Benchmark for Chevrel-phase NdMo6S8

### Lattice constant a
| source | value | notes |
|---|---|---|
| expt. | 9.1 Å | rhombohedral, hexagonal axes |
| GGA-PBEsol | 8.99 Å | calculated |

### Band gap
| source | value | notes |
|---|---|---|
| expt. | 0 eV | Chevrel phase, a metal, no gap |
| GGA-PBEsol | 0.00 eV | calculated |

### Lattice constant c
| source | value | notes |
|---|---|---|
| expt. | 11.42 Å | rhombohedral, hexagonal axes |
| GGA-PBEsol | 11.41 Å | calculated |